Calculated properties

With PBE+D3(BJ), we obtain for the (010) surface of CsGeBr2Cl [Cm] (12.0 Å film) an electron affinity of 3.56 eV.

Calculations on a (010)-oriented Al2GeSiO7 surface [Cm, monoclinic] (film thickness 11.8 Å) with WC yield an electron affinity of 4.08 eV.

Calculations on a (11-20)-oriented ordered InP0.5Sb0.5 surface [R3m, rhombohedral] (film thickness 4.4 Å) with DFT (PBEsol) yield an electron affinity of 3.63 eV.

Calculations on the (010) surface of LiC [Immm] (7.2 Å film) with PBE+D3(BJ) yield an electron affinity of 3.56 eV.

Calculations on the (100) surface plane of lautite (CuAsS) (film thickness 22.3 Å) with r2SCAN meta-GGA yield an electron affinity of 4.22 eV.

Calculations on the (100) surface plane of thorium oxysulfide (ThOS) [P4/nmm, tetragonal] (film thickness 9.8 Å) with DFT (PBEsol) yield an electron affinity of 3.03 eV.

With r2SCAN+rVV10, we obtain for a (110)-oriented thortveitite-type cadmium pyroarsenate surface (film thickness 10.9 Å) an electron affinity of 5.09 eV.

Calculations on a 2D sheet of ordered Zn0.75Cd0.25Cl2 [R-3m, rhombohedral] (2-layer) with HSE06@PBE yield an electron affinity of 3.18 eV.

Calculations on a (0001)-oriented InScO3 surface [R-3, rhombohedral] (film thickness 9.7 Å) with DFT-LDA yield an electron affinity of 3.98 eV.

Calculations on a 2D sheet of ordered In0.25Ga0.75Se [P21/m, monoclinic] (2-layer) with HSE06@PBE yield an electron affinity of 3.91 eV.

Calculations on a (010)-oriented sodium sulphate-V surface (film thickness 7.3 Å) with rSCAN yield an electron affinity of 1.75 eV.

Calculations on a (100)-oriented ordered Ge0.5Si0.5O2 surface [Cmmm, orthorhombic] (film thickness 6.1 Å) with HSE06@PBE yield an electron affinity of 4.41 eV.

With DFT (PBE), we obtain for a (11-20)-oriented CdPbTe2 surface [R-3m, rhombohedral] (film thickness 4.5 Å) an electron affinity of 3.88 eV.

Calculations on the (100) surface of HfO2 [P42/nmc] (16.2 Å film) with DFT (PBE) yield an electron affinity of 1.89 eV. Experiment gives HfO2 (phase not stated) an electron affinity of 2.7 eV.

Calculations on a (010)-oriented TlAgTe surface [Pnma, orthorhombic] (film thickness 4.9 Å) with DFT (PBE) (remark: doubtful: the cells may differ in a second way, such as a distortion that only some of them made, so their differences needn't come from the stated change) yield an electron affinity of 3.18 eV.

With r2SCAN meta-GGA, we obtain for the (0001) surface of trigonal Te [P3121] (17.9 Å film) an electron affinity of 4.98 eV. In experiments on Te (P3121), the electron affinity is 4.6 eV.